Calculated properties

Calculations on Cu4Dy3Si4 [Immm] with r2SCAN meta-GGA yield an elastic stiffness constant C44 of 73.7 GPa, an elastic stiffness constant C55 of 83.8 GPa and an elastic stiffness constant C66 of 102 GPa.